formula & system & theory & remark & result \\
\hline
H_i point defect near the interface of a-HfO$_2$ on a-Al$_2$O$_3$ & distance to interface 1 = 1.0 Å, in a-Al$_2$O$_3$, CN(O) = 1 at q = +1, CN(Al) = 1 and CN(Hf) = 1 at q = -1 & HISS & one site in one model; the H stays a proton, with its electrons on the stack's own atoms; the same calculation in HSE06 missed its lab check & effective correlation energy U (charge 0) -2.55 eV \\
N_O defect near the interface between amorphous SiO$_2$ and the amorphous InGaZnO$_4$ beneath it & at a depth of 0.8 Å in amorphous InGaZnO$_4$ from interface 1, with 1 Ga, 1 In and 1 Si nearest neighbors & TASK & one site in one model; includes a wider rearrangement of the stack; not converged with the cell's size; the same calculation in HSE06 missed its lab check & effective correlation energy U (charge +2) -1.49 eV; effective correlation energy U (charge +1) -0.03 eV \\
V_O near the interface of nitrided SiO$_2$ on Si(110) & within a-SiO$_2$, 3.4 Å beyond interface 1, first shell of 2 Si & r²SCAN & one site in one model; the same calculation in HSE06 missed its lab check & effective correlation energy U (charge +1) -1.50 eV \\
O vacancy near the a-Al$_2$O$_3$/SnO(001) interface & within a-Al$_2$O$_3$, 1.5 Å beyond interface 2, first shell of 3 Al & TASK & one site in one model; a lower structure may be missing; the same calculation in HSE06 missed its lab check & effective correlation energy U (charge +1) 0.10 eV \\
vacancy on the Si site near the interface of SiO$_2$ on the polar faces of 4H-polytype SiC, model 4 & in 4H-SiC, 1.3 Å from C-face SiO$_2$/4H-SiC(000-1) interface 2, site coordinated by 4 C & TASK & one site in one model; the defect moves or rebonds away from this site; includes a wider rearrangement of the stack; its rebonding leaves an atom further out short of a bond; not converged with the cell's size; the same calculation in HSE06 missed its lab check & effective correlation energy U (charge +1) 1.34 eV; effective correlation energy U (charge 0) 0.00 eV \\
O interstitial near the Al$_2$O$_3$/GaN(0001) interface & 3.8 Å into the amorphous Al2O3 from interface 1, the Ga face, (0001), of GaN against Al2O3, bonded to 2 Al + 1 Ga at charge 0, bonded to 2 Al + 1 Ga at charge -2 & HISS & one site in one model; includes a wider rearrangement of the stack; the defect moves or rebonds away from this site; the same calculation in HSE06 missed its lab check & effective correlation energy U (charge -1) -0.95 eV \\
In_Hf defect near the interface between amorphous HfO$_2$ and the amorphous InGa$_3$Zn$_2$O$_8$ beneath it & within a-HfO$_2$, 1.8 Å beyond interface 1, first shell of 6 O & r²SCAN & one site in one model; involves a charge at which the stack's own anions bond to each other; the same calculation in HSE06 missed its lab check & effective correlation energy U (charge 0) -0.52 eV \\
near-interface Ga vacancy, Si$_3$N$_4$ on the polar faces of Al$_{0.25}$Ga$_{0.75}$N & site 3.2 Å inside Al$_{0.25}$Ga$_{0.75}$N from interface 1, where the metal face (0001) of Al$_{0.25}$Ga$_{0.75}$N meets Si$_3$N$_4$, with 4 N nearest neighbours & r²SCAN & one site in one model; the same calculation in HSE06 missed its lab check & effective correlation energy U (charge -1) 0.32 eV; effective correlation energy U (charge -2) 0.46 eV \\
interstitial H near the interface of orthorhombic Hf0.5Zr0.5O2(100) on amorphous SiO2 & 1.8 Å into the amorphous SiO2 from interface 1, bonded to 1 O at charge +1, bonded to 1 Si at charge -1 & HISS & one site in one model; the H stays a proton, with its electrons on the stack's own atoms; the same calculation in HSE06 missed its lab check & effective correlation energy U (charge 0) -2.77 eV \\
O_i in the interfacial region of Si$_2$N$_2$O on Si(001) & 4.4 Å deep in the amorphous Si$_2$N$_2$O measured from interface #1, number of Si bonds 2 for charge 0 e and 3 for charge -2 e & HSE06 & one site in one model; includes a wider rearrangement of the stack; not converged with the cell's size; this method missed its lab check & effective correlation energy U (charge -1) -2.33 eV \\
near-interface Ga vacancy, SiO$_2$ on the polar faces of GaN & 0.6 Å into GaN from interface 1, Ga-polarity (0001) face of GaN touching SiO$_2$, 3 bonds to N and 1 to O & HSE06 & one site in one model; a nearby site is lower; a lower state of another sort isn't counted; includes a wider rearrangement of the stack; this method missed its lab check & effective correlation energy U (charge -2) 0.88 eV \\
V_O defect in the interface region of HfO$_2$ on GaAs(110) & 2.0 Å inside the amorphous HfO$_2$ layer from interface 1, the top (110) GaAs face, 3 Hf neighbours bonded & TASK & one site in one model; a lower structure may be missing; the same calculation in HSE06 missed its lab check & effective correlation energy U (charge +1) 0.23 eV \\